Simulation summary

We ran r2SCAN on a freestanding 1.24-nm-thick (111)-oriented thin film of TiSi2 (titanium disilicide) (Fddd) (shortest axis a, longest axis c, slab of 20 atomic planes terminated by Si on both sides, cut 0.28 Å above the next Si plane, top face carrying an ordered H layer at 4.4 atoms nm⁻², at 300 K with current in the [10-1] direction) (remark: not checked against measurements) and found that its width-normalized ballistic conductance is 5.51 G₀/nm, its ballistic Landauer conductance per cross-sectional area G/A is 0.344 ×10¹⁵ S/m², its ratio of ballistic conductance per cross-sectional area to that of the bulk is 0.591 and its ratio of electrical conductivity to that of the bulk for a common constant relaxation time is 0.315.